ZrO2 in the amorphous state, reaction Zr-O + H2 → Zr-H + H-O of one molecule with one Zr-O bond, for one representative 2.02 Å Zr–O bond, attacked Zr coordinated by 7 O, leaving O by 3 Zr, at 107° and 145° to the breaking bond by r2SCAN+rVV10 (remark: a learned potential made the glass; other bonds change too; the attacked bond doesn't fully break) -> zero-point energy correction to the transition-state energy relative to the free gas and the empty glass 0.20 eV, change in zero-point energy on reaction (from the free molecule and the empty glass) 0.23 eV
the gas-phase dissociative ionization e⁻ + AlF(NH2)2 → Al(NH2)2⁺ + F + 2 e⁻ by PBE0-D3(BJ)//ωB97X-D3(BJ) (remark: not checked against measurements) -> reaction threshold energy from thermochemistry at 0 K 13.32 eV
peracetic acid oxidation of the Ge-H bond of GeH3-H in water, 3 additional explicit water molecules, 1 M etchant, single-step oxidation by ωB97M-V/SMD//B3LYP-D4 (remark: this method missed its lab check) -> ΔG of the reactant complex vs. separated reactants (25 °C) 21.3 kJ/mol, Gibbs free energy of the product complex relative to the separated reactants at 25 °C -340.5 kJ/mol
amorphous InGaZnO4, Ga atom (bonded to 4 O; 3.21 Å from the defect) at interstitial H (charge -1; as H on metal; nearest metals In at 1.8 Å, In at 1.9 Å, Ga at 3.1 Å, Ga at 3.2 Å and Zn at 3.4 Å) by DFT-r2SCAN (remark: such values missed their lab check; a learned potential made the glass; usually not the lowest form at this charge; includes a lasting rearrangement of the glass) -> C_Q(⁷¹Ga) 13.1 MHz, asymmetry parameter η of the electric field gradient tensor 0.36
amorphous In-Ga-Zn oxide (In:Ga:Zn = 3:1:2), Ga atom (neighbours O at 1.81, 1.83, 1.86 and 1.94 Å; nearest metal In at 2.98 Å; 5.4 Å from the defect) at an O vacancy holding one H (charge 0; as H on metal; the missing O was bonded to 3 In; nearest metals In at 2.0 Å, In at 2.2 Å, In at 2.4 Å, Zn at 3.4 Å and Zn at 3.5 Å) by LAK on r2SCAN geometries (remark: not checked against measurements; a learned potential made the glass; it may ionize in a larger cell; the isotropic part lacks core polarization; this form is never the stable one in HSE06) -> ⁶⁹Ga isotropic HFC constant 115 MHz, smallest-magnitude principal component of the ⁶⁹Ga HFC tensor 111 MHz, principal ⁶⁹Ga hyperfine coupling constant of intermediate magnitude 112 MHz, principal ⁶⁹Ga hyperfine coupling constant of largest magnitude 123 MHz
gas-phase reaction CH3CH2OH → CH3CHOH + H by PBE0-D3(BJ) (remark: not checked against measurements) -> ΔrH(298 K) 375.9 kJ/mol, ΔrS(298 K, 1 bar) 126 J/(mol K)
one Re atom on free-standing pristine monolayer 1T-PtS2 by r2SCAN+rVV10 (remark: this method missed its lab check; may not be converged) -> most favourable site energy per Re atom relative to bulk Re 3.02 eV, energy of the penetration transition state referenced to bulk Re 4.76 eV
one Ti atom on free-standing 1L 1H-MoS2 with a 21.8°-misoriented 5-7 tilt boundary with Mo-Mo bonds, adatom at its binding site by r2SCAN+rVV10 (remark: this method missed its lab check) -> vertical distance from the sheet midplane 1.74 Å